Simulation summary

When the (10-10) surface of CoCuSn2 in P-3m1 (3.4 Å film) is calculated with DFT-PBEsol, the work function is 4.5 eV.

We ran DFT-PBE on the (001) surface of B20 MnSi in P213 (9.0 Å film) and found that its work function is 4.3 eV.

When the (001) surface plane of NiB (nickel monoboride) in Cmcm (7.5 Å film) is calculated with DFT (LDA), the work function is 5.4 eV.

When a (10-10) slab of MoC (molybdenum monocarbide) (about 8 Å thick, with As for the outermost C) is calculated with DFT-PBE, the work function is 4.9 eV.

We ran DFT (r2SCAN) on the (110) surface of TiAu4 in I4/m (4.5 Å film) and found that its work function is 4.7 eV.

When a two-dimensional (2D) nanosheet of MoNbSe4 in Cm (2 layers) is calculated with r²SCAN+D3(BJ)-ATM, the work function is 5.7 eV.

We ran RPBE on the (010) surface of AuGa in Pnma (5.6 Å film) and found that its work function is 4.1 eV.

When the (010) surface plane of AuLa in Cmcm (11.4 Å film) is calculated with DFT (r2SCAN), the work function is 2.7 eV.

We ran rev-vdW-DF2 on a sheet of PbSi4C4Sn in R3m (1 layer) (remark: doubtful) and found that its work function is 4.8 eV.

We ran DFT-PBEsol on a two-dimensional (2D) nanosheet of HfSeTe and found that its work function is 4.8 eV.

When the (001) surface plane of Co2Fe2Mn in C2/m (8.9 Å film) is calculated with DFT-PBEsol, the work function is 4.4 eV.

When the (100) surface plane of Ge2Ni2Y in I4/mmm (4.1 Å film) is calculated with DFT (LDA), the work function is 4.4 eV.

We ran DFT (r2SCAN) on a (0001) slab of Zr (zirconium) (about 8 Å thick) and found that its work function is 3.4 eV.

When the (001) surface plane of Co3Pd2 in C2/m (4.1 Å film) is calculated with DFT-PBEsol, the work function is 4.5 eV.

We ran DFT-PBEsol on the (010) surface plane of D011 nickel trialuminide (3.7 Å film) and found that its work function is 4.2 eV.

We ran DFT (r2SCAN) on the (001) surface of W2MoSi6 in C222 (13.3 Å film) and found that its work function is 4.2 eV.

We ran PBE+D3(BJ) on a two-dimensional (2D) nanosheet of AsIPdPt in R3m (3 layers) (remark: doubtful) and found that its work function is 4.7 eV.

We ran DFT-PBE on the (10-10) surface plane of N3TiZr2 in P-3m1 (5.5 Å film) and found that its work function is 3.0 eV.

When the (001) surface plane of Co4Fe in Immm (6.3 Å film) is calculated with DFT-PBE, the work function is 4.5 eV.

When the (10-10) surface plane of N2TiW in P-3m1 (9.8 Å film) is calculated with DFT-PBEsol, the work function is 3.8 eV.

When the (0001) surface plane of D019 Fe3Ge in P63/mmc (4.2 Å film) is calculated with DFT-PBEsol, the work function is 4.8 eV.

When the (0001) surface plane of D019 trititanium aluminide (9.2 Å film) is calculated with DFT-PBEsol, the work function is 4.3 eV.

We ran BLYP on the (001) surface plane of CdO (cadmium oxide) in Fm-3m (11.8 Å film) (remark: doubtful) and found that its work function is 4.7 eV.

We ran DFT-PBEsol on the (100) surface plane of InNi2Sc2 in P4/mbm (7.1 Å film) and found that its work function is 3.5 eV.